DFT results

[MACE-MPA-0 (machine-learned potential)] tetragonal CdZnMg2Li4As4 in I-42m: energy of formation = -0.61 eV/atom